Computed values

crystal	system	functional	remark	result
solid Mg(C13H25N2)2 (C13H25N2 has SMILES CC(=CC(C)=NC(C)(C)C)[N-]C(C)(C)C)	molecular crystal, space group P21/c, 4 formula units per primitive cell	r2SCAN-D4//rev-vdW-DF2	the same calculation in rev-vdW-DF2 missed its lab check on differences between like compounds	sublimation energy at 0 K without ZPE 131.4 kJ/mol; estimated sublimation enthalpy ΔH_sub at 298 K (static ΔE_sub − 2RT) 126.5 kJ/mol; D4 dispersion correction to the static sublimation energy 93.7 kJ/mol
sublimation Ti2(C6H15NSi)2(NMe2)4(s) → Ti2(C6H15NSi)2(NMe2)4(g) (C6H15NSi has SMILES CC(C)(C)[Si](C)(C)[N-2])	molecular crystal in the P21/c structure, primitive cell of 2 formula units	r2SCAN+rVV10//rev-vdW-DF2	the same calculation in rev-vdW-DF2 missed its lab check on differences between like compounds	sublimation energy at 0 K without ZPE 156.4 kJ/mol; sublimation enthalpy ΔH_sub at 298 K 153.4 kJ/mol